Computed values

[r2SCAN] Lu2Ac3Al3O12 (space group Ia-3d): magnetic moment = 0.0 μB per atom
[HSE06] spinel CdAl2O4 (space group Fd-3m): calculated band gap = 4.5 eV
[r²SCAN+rVV10] Ba3Ca2As2Te2 (space group R-3m): density = 4.45 g/cm³, energy above competing phases = 2 meV/atom, cohesive energy = 4.19 eV/atom
[HSE06] Mg2HgSn3I12 (space group P-1): volume = 43 Å³ per atom
[HSE06 with spin-orbit coupling where it matters, averaged at 300 K, over all directions] ZrBe4N4 (space group No. 125): mean hole mass in HSE06 = 0.49 mₑ
[r2SCAN] AlRu2FeSc2 (space group No. 63), (021) slab: work function = 3.3 eV
[r2SCAN] Fe2TaGa (space group Fm-3m): volume = 13 Å³ per atom
[band alignment (HSE06, as a correction to r²SCAN)] Sc2HfO5 (space group C2/c), (10-1) surface, against: GaAs (remark: about 0.6 eV more on a face of like energy): barrier for electrons from GaAs by HSE06 = 1.79 eV
[HSE06] MoSnTiO7 (space group No. 14): calculated least direct gap = 2.78 eV, calculated band gap with spin-orbit coupling = 2.78 eV
[r²SCAN+rVV10] ordered RhIn0.5Al0.5 (space group No. 123), (110) slab: work function = 4.7 eV
[r2SCAN] Sc6K2Se3S6 (space group No. 162), (2-1-12) slab: work function = 3.1 eV
[r2SCAN] Ce8BiTh3O24 (space group P2/m): volume = 14 Å³ per atom